Simulation summary

amorphous SiO2 with a surface OH density of 4.1 nm⁻², etch step (*O)2SiF2 + CH3F(g) → (*O)SiF3 + *OCH3 (CH3F breaking the Si-O back bond; once the site has reacted with 1 HF), reacting Si: initial d(Si-F) = 1.57, 1.58 Å, d(Si-O) = 1.60, 1.61 Å, 1.61 Å bond broken, 1.45 nm² supercell / r2SCAN+rVV10 (remark: one patch of a glass that a learned potential made; one site of one small amorphous model; the surface is metastable, as it has a lower form) / highest occupied level of the slab (before the step, relative to vacuum) -8.03 eV / lowest unoccupied level of the slab (before the step, relative to vacuum) -1.70 eV / change in the cell's outward dipole (at the transition state, from the surface before the step) 0.02 e Å
gas-phase dissociation In(allyl)Me⁺ → InMe + allyl⁺ / ωB97M-V//ωB97X-D3(BJ) (remark: not checked against measurements) / dissociation energy at 0 K 2.64 eV
gaseous AlH3(OMe2), name: (dimethyl ether)trihydridoaluminium / binary-encounter-Bethe (BEB) theory on Hartree-Fock orbitals with an ωB97M-V threshold (remark: not checked against measurements) / electron-impact ionization rate coefficient (Maxwellian electrons, kT = 2 eV) 3.9e-16 m³/s / electron-impact ionization rate coefficient (Maxwellian electrons, kT = 3 eV) 2.9e-15 m³/s / electron-impact ionization rate coefficient (Maxwellian electrons, kT = 5 eV) 1.7e-14 m³/s / electron-impact ionization rate coefficient (Maxwellian electrons, kT = 10 eV) 8.4e-14 m³/s
parallel bilayer of GaS on H-MoTe2 in AbA CaaC stacking, stacking written from the bottom layer up, anion sites capitalized, lattice mismatch fully accommodated by strain / HSE06 on r2SCAN+rVV10 geometries (remark: not checked against measurements) / valence band maximum relative to the vacuum above (at K) -5.174 eV / share of the valence band maximum on layer 1 from the bottom 100 % / share of the valence band maximum on layer 2 from the bottom 0.00 % / conduction band minimum relative to the vacuum above (at K) -3.724 eV / share of the conduction band minimum on layer 1 from the bottom 100 % / share of the conduction band minimum on layer 2 from the bottom 0.00 %
single Cu atom on freestanding 1T-SnS2 monolayer with two S vacancies at nearest sites on opposite faces / HSE06+rVV10 on r2SCAN+rVV10 geometries (remark: not checked against measurements) / barrier to pass through the sheet from where it lands 0.88 eV
acetic acid adsorbed on hydroxylated wurtzite ZnO(10-10), with 3.0 terminal OH, 3.0 bridging OH and 3.0 H2O per nm², coverage 0.75 per nm², reacted: split into C2H3O2 (on Zn) and H (on O), 1 O-H bond opened / RPBE-D3//r2SCAN+rVV10 (remark: not checked against measurements; other products may be lower) / reactive adsorption energy from the gas (negative if exothermic) -0.84 eV
zinc-blende InP (space group F-43m), Ta on In's site / DD-RSH-CAM / distance from the Ta atom to its nearest neighbour, P (charge +2) 2.39 Å / displacement of the Ta atom from the lattice site (charge +2) 0.07 Å / distance from the Ta atom to its nearest neighbour, P (charge +1) 2.43 Å / displacement of the Ta atom from the lattice site (charge +1) 0.05 Å / distance from the Ta atom to its nearest neighbour, P (charge 0) 2.45 Å / displacement of the Ta atom from the lattice site (charge 0) 0.03 Å
SiO2 on Si0.75Ge0.25(110) strained to the silicon lattice, Si dangling bond (backed by three Si, a centre of the Pb family) with added H near the interface, 1.0 angstroms inside the Si0.75Ge0.25 from interface 1 / r2SCAN (remark: one site in one model; a lower structure may be missing; the same calculation in HSE06 missed its lab check) / binding energy (positive if bound) relative to interstitial H 9.5 Å into the Si0.75Ge0.25 (Fermi level at the VBM of Si0.75Ge0.25) 2.38 eV / binding energy (positive if bound) relative to interstitial H 9.5 Å into the Si0.75Ge0.25 (Fermi level at mid-gap of Si0.75Ge0.25) 2.65 eV / binding energy (positive if bound) relative to interstitial H 9.5 Å into the Si0.75Ge0.25 (Fermi level at the CBM of Si0.75Ge0.25) 2.24 eV
oxygen vacancy (V_O) in amorphous InGaZnO4 quenched at 270 K/ps, sample #1, 168 atoms / DD-PBE0 + transition-state theory with r2SCAN prefactors (remark: a learned potential made the glass; not checked against measurements; the highest saddle's energy is only estimated; corrected for the glass's own relaxation) / log10 of the defect's diffusivity in cm²/s (at 100 °C, Fermi level at the conduction band minimum, with trapping at charge 0) -27.8 / log10 of the defect's diffusivity in cm²/s (at 200 °C, Fermi level at the conduction band minimum, with trapping at charge 0) -21.8 / log10 of the defect's diffusivity in cm²/s (at 300 °C, Fermi level at the conduction band minimum, with trapping at charge 0) -17.8 / log10 of the defect's diffusivity in cm²/s (at 400 °C, Fermi level at the conduction band minimum, with trapping at charge 0) -15.0
amorphous HfSiO4, one Kr atom, at one cell's lowest site, centred 2.97 Å from the nearest atom of the undisturbed glass, closest contact Kr to O 3.08 Å / r2SCAN on r2SCAN+rVV10 geometries (remark: not checked against measurements; a learned potential made the glass) / solution energy (from the free gas, negative if bound) 0.11 eV
β-silicon nitride, Si_N–Ti_Si complex, charge +3, Cs symmetry, local vibrational mode: the 2nd highest of 4, mostly of atoms other than the defect's Si, in a phonon gap / HSE06 at r2SCAN's lattice (remark: its lab check passed, but had no case like this) / harmonic wavenumber 829 cm-1
amorphous HfO2 with 6.7 OH/nm², reaction O-H* + HfI4 → O-HfI3* + HI at a full inhibitor layer of acetylacetone (enol) (bound by Hacac + OH* → C5H7O2* + H2O; 3.3 per nm²), less one molecule per cell,, at a gas pressure of 10 Pa, in a 1.19 nm² simulation cell / transition-state theory on HSE06-D3(BJ)//r2SCAN+rVV10 (remark: not checked against measurements; an unconfirmed saddle; one patch of a glass that a learned potential made; the separated products may be too high; with estimated vibrations) / log10 of the net rate per site in s⁻¹, ignoring competing reactions (150 °C) -2.8 / log10 of the net rate per site in s⁻¹, ignoring competing reactions (250 °C) 0.2 / log10 of the net rate per site in s⁻¹, ignoring competing reactions (350 °C) 2.3
hexagonal ruthenium (space group P6_3/mmc), substitutional W solute on the Ru site at the core of a basal-slip ⟨a⟩ edge dislocation, slip vector 1/3⟨11-20⟩, slip plane (0001), line sense along ⟨1-100⟩, linear defect density 1 per 9.3 Å / RPBE on PBEsol geometries (remark: the same calculation in r2SCAN missed its lab check in other metals) / binding energy to the dislocation (positive if they attract) 0.36 eV
surface-bound CHC on the (110) facet of tungsten, A = 1.14 nm² / RPBE//rev-vdW-DF2 / mean formation energy per adsorbate (0.9 per nm², against CH4(g) and H2(g)) 1.34 eV / mean formation energy per adsorbate (1.8 per nm², against CH4(g) and H2(g)) 1.33 eV / mean formation energy per adsorbate (2.6 per nm², against CH4(g) and H2(g)) 1.31 eV / mean formation energy per adsorbate (3.5 per nm², against CH4(g) and H2(g)) 1.32 eV / mean formation energy per adsorbate (4.4 per nm², against CH4(g) and H2(g)) 1.50 eV / mean formation energy per adsorbate (5.3 per nm², against CH4(g) and H2(g)) 1.63 eV
surface reaction Al(N(CH3)2)2(acac)(ads) → Al(N(CH3)2)(acac)(ads) + N(CH3)2(ads) on Al/Co-terminated CoAl(110), acac: acetylacetonate / harmonic transition-state theory on r2SCAN+rVV10//rev-vdW-DF2 (remark: the same calculation in rev-vdW-DF2 missed its lab check on barriers; the program warned about an electronic state; the slab's lower magnetic state isn't used) / log10 of the forward rate constant in s⁻¹ (200 °C) 2.4 / log10 of the forward rate constant in s⁻¹ (300 °C) 4.4 / log10 of the forward rate constant in s⁻¹ (400 °C) 5.8 / log10 of the backward rate constant in s⁻¹ (300 °C, per site at unit coverages) 1.6 / log10 of the reaction probability per collision from the gas (300 °C) 0.0
Mo(CH2CHCH2)(CO)2* dissociation into Mo(CH2CHCH2)(CO)* and CO* on Mo(110) / r2SCAN+rVV10//rev-vdW-DF2 (remark: the same calculation in rev-vdW-DF2 missed its lab check) / activation barrier from the adsorbed reactant 0.39 eV
tetragonal copper dialuminide (space group I4/mcm), Mn_Al / RPBE on r2SCAN geometries (remark: not checked against measurements) / solution energy (against bulk Mn and bulk Al) 0.43 eV
gas-phase reaction LaF → La + F / a collision-limit estimate on ωB97M-V//PBE0-D3(BJ) (remark: not checked against measurements; spin-contaminated; spin-orbit coupling is treated only roughly; a ground state's spin is unsure) / log10 of an upper bound on the high-pressure rate constant in s⁻¹ (200 °C) -57.3 / log10 of an upper bound on the high-pressure rate constant in s⁻¹ (300 °C) -44.7 / log10 of an upper bound on the high-pressure rate constant in s⁻¹ (400 °C) -35.7
solution-phase reaction HF + SiH3Br → HBr + SiH3F (solvent: water), pure water as a continuum only, non-dissociated solutes at 1 mol/L / PBE0-D3(BJ)/SMD//B3LYP-D4 (remark: checked against only a few measurements; the continuum hydrates HF too weakly) / Gibbs energy of reaction at 25 °C -18.2 kJ/mol
clean Si(111)-2×2 adatom surface, reaction SiH2Cl2(g) → SiH2Cl* + Cl* (dissociative adsorption; SiH2Cl goes to the Si rest atom and Cl to the Si adatom) at an adatom and the nearest rest atom (bare Si and bare Si), surface supercell of 1.54 nm² / r2SCAN+rVV10 / zero-point correction to the activation barrier (from the adsorbed state) -0.01 eV / zero-point correction to the transition-state energy (relative to the separated reactants) 0.00 eV / zero-point correction to the adsorption energy before reaction 0.01 eV / zero-point correction to the reaction energy (from the separated reactants to the product) 0.03 eV
amorphous Ga-Zn oxide (Ga:Zn = 1:5), O atom (bonded to 1 Ga and 2 Zn; 3.58 Å from the defect) at interstitial H (charge -1; as a hydroxyl; nearest metals Ga at 2.4 Å, Zn at 2.5 Å, Zn at 2.5 Å, Zn at 2.6 Å and Zn at 3.0 Å) / LAK on r2SCAN geometries (remark: such values missed their lab check; a learned potential made the glass; it may ionize in a larger cell; metals trap two of the electrons, and in HSE06 such forms are almost never as stable as charge +1; includes a lasting rearrangement of the glass) / quadrupole coupling C_Q of ¹⁷O 4.72 MHz
amorphous InGaZnO_x (In/Ga/Zn molar ratio 4/2/3), O atom (bonded to 1 Ga and 3 Zn; 3.26 Å from the defect) at interstitial H (charge +1; as a hydroxyl; nearest metals Zn at 2.3 Å, Zn at 2.4 Å, In at 2.7 Å, In at 2.8 Å and Ga at 2.9 Å) / r2SCAN (remark: such values missed their lab check; a learned potential made the glass; the structure isn't a minimum in HSE06; includes a lasting rearrangement of the glass) / quadrupole coupling C_Q of ¹⁷O 3.43 MHz / field-gradient asymmetry η 0.70
vitreous Al2O3, one H2 molecule / rev-vdW-DF2 on r2SCAN+rVV10 geometries (remark: not checked against measurements; a learned potential made the glass) / barrier to permeation (highest point of the easiest path through the glass, relative to the free gas, median over 5 cells) 2.06 eV / barrier to diffusion (highest point of the easiest path through the glass, relative to the lowest site, median over 5 cells) 1.85 eV
the gas-phase reaction Hf(CH3)2Cp2 + Si(NH2)4 → Hf(NHSi(NH2)3)(CH3)Cp2 + CH4, second reactant: a molecular model of an amino group; surface modeled: silicon nitride / ωB97M-V//ωB97X-D3(BJ) (remark: not checked against measurements) / reaction enthalpy at 298 K -114.8 kJ/mol / Gibbs energy of reaction at 100 °C and 1 bar -99.3 kJ/mol / Gibbs energy of reaction at 200 °C and 1 bar -94.1 kJ/mol / Gibbs energy of reaction at 300 °C and 1 bar -88.6 kJ/mol / Gibbs energy of reaction at 400 °C and 1 bar -82.8 kJ/mol
cubic titanium nitride (space group Fm-3m), type-B close-packed step edge with a triangular microfacet on the N-terminated (111) face, (332) vicinal, 13.8 Å terraces, step height 1 layer, no reconstruction, 2nd-lowest-energy edge termination (PBEsol, midpoint μ), min. CN = 2 at N, N excess 0.33 atoms/period vs bulk + terraces, reported site: N with CN = 2 (r_cut = 2.53 Å) / PBEsol / outward displacement from the bulk site (normal to the vicinal surface) 0.03 Å / mean change in its bond lengths from the bulk -14.5 %
the gas-phase protolysis MoO2I2 + N2H4 → MoO2(NH2NH)I + HI / PBE0-D3(BJ)//ωB97X-D3(BJ) (remark: the same calculation in ωB97M-V missed its lab check on activation energies) / transition-state enthalpy at 298 K (relative to the separated reactants, singlet path, step 1 of 2) -12.9 kJ/mol
aqueous [Sr(C5H7O2)(H2O)6]⁺, dodecahedral, singlet, ligand bound by 2 carbonyl O; ligand, in any protonation state: acetylacetonate / ωB97M-V/SMD//B3LYP-D4 with no outer waters / HOMO energy -8.457 eV / LUMO energy (may be a diffuse state) 0.349 eV / continuum solvation energy -307.1 kJ/mol / dipole moment (about the center of mass) 13.54 D
loss of neutral CO from BBr3(CO)⁻ to form BBr3⁻ in the gas phase / ωB97M-V//ωB97X-D3(BJ) (remark: not checked against measurements) / dissociation energy at 0 K 1.06 eV
gaseous PHCl⁻, singlet, anion of: chlorohydridophosphorus / ωB97X-D3(BJ) / harmonic wavenumber (mode 1 of 3 in ascending order) 416 cm-1 / harmonic wavenumber (mode 2 of 3 in ascending order) 840 cm-1 / harmonic wavenumber (mode 3 of 3 in ascending order) 2349 cm-1
monoclinic ordered Sc0.125Al0.875N (space group Cm), Mo_Sc, alloy with ordered site occupancies / HSE06 / distance from the Mo atom to its nearest neighbour, N (charge 0) 1.99 Å / displacement of the Mo atom from the lattice site (charge 0) 0.16 Å / distance from the Mo atom to its nearest neighbour, N (charge -1) 2.05 Å / displacement of the Mo atom from the lattice site (charge -1) 0.15 Å / distance from the Mo atom to its nearest neighbour, N (charge -2) 2.14 Å / displacement of the Mo atom from the lattice site (charge -2) 0.29 Å
zinc telluride, C_i / r2SCAN+rVV10 with HSE06 band edges (remark: a lower state may be missing; such peaks were too low in GaN) / emission peak if radiative (hole capture at charge -1) 0.86 eV
HF-mediated Si–N bond cleavage in the Si(NH2)F2-N(SiH3)2 cluster model of SiN_x in water, 3 added explicit waters, c(etchant) = 1 mol/L, along the associative path / LC-ωPBE-D3(BJ)/SMD//B3LYP-D4 (remark: this method missed its lab check) / Gibbs energy of the reactant complex relative to the separated reactants (25 °C) 28.1 kJ/mol / Gibbs energy of the first transition state relative to the separated reactants (Si-F forms and 4 H transfers, 25 °C) 40.9 kJ/mol / Gibbs energy of the first intermediate relative to the separated reactants (adduct, 25 °C) -33.7 kJ/mol / Gibbs energy of the second transition state relative to the separated reactants (Si-O forms, 25 °C) -20.9 kJ/mol / Gibbs energy of the second intermediate relative to the separated reactants (adduct, 25 °C) -42.8 kJ/mol / Gibbs energy of the third transition state relative to the separated reactants (3 H transfers, 25 °C) -12.1 kJ/mol